Simulation summary

[HSE06+D3(BJ)] ordered BiSbSTe1.5Se0.5 in Cm (remark: doubtful: it includes the strain energy of another functional's geometry): energy of mixing ΔE_mix (reference states: BiSbSTe2 and BiSbSSe2, both in space group Cm) = 15.67 meV atom⁻¹